DFT results

1. UV2 (space group Fd-3m): PBEsol cell volume per atom 15.5 Å³/atom
2. Y2SnN (space group P63/mmc): SG4 cell volume per atom 20.2 Å³/atom